DFT results

According to LDA on r2SCAN+rVV10 geometries, a free-standing Hf0.5Zr0.5O2 slab (parent phase: monoclinic P21/c, orientation: (001), cation layers: 6) (Hf and Zr in alternate planes, 2×1 cell, bare, doped with 2 Gd for Hf and 1 O vacancy per 53 Å² cell, dopants in the outermost cation layer at the face with the lower vacuum level before doping) (remark: not checked against measurements) has an E_sol (from bixbyite Gd2O3, releasing m-HfO2) of -0.509 eV per Gd and a vacuum-level shift on doping at the face where the level was initially higher minus that at the face where it was initially lower of 0.72 eV.
According to LDA on r2SCAN+rVV10 geometries, a free-standing (-111) film of 6 cation layers cut from monoclinic (P21/c) HfO2 (with 2 H2O taken up on each face, doped with 2 Gd for Hf and 1 O vacancy per 44 Å² cell, dopants in the second cation layer) (remark: not checked against measurements) has an E_sol (from bixbyite Gd2O3, releasing m-HfO2) of 0.391 eV per Gd.